Computed values

PBEsol run on Mn₂Pd₃Ni₃ [P4mm] finished: formation energy from the elements = -0.10 eV atom⁻¹
PBE run on platinum monobismuthide (PtBi) [P6₃/mmc], constrained to the PtSn lattice finished: density of electronic states g(E) within roughly 0.2 eV on either side of the Fermi level = 0.442 states/eV per atom, ⟨vF⟩ = 8.605 10⁵ m/s
PBE run on Li2Pd2PtSN8 [C2/m], +2.25% shear strain between [010] and [001] finished: average nearest-neighbor distance ⟨dNN⟩ = 1.898 Å, minimum first-shell coordination distance d_min of Pd = 2.046 Å, d_max from Pd to its first coordination shell = 2.093 Å
r2SCAN run on Nb₄WSi₅ [R3̄m] finished: volume = 16.7 Å³ per atom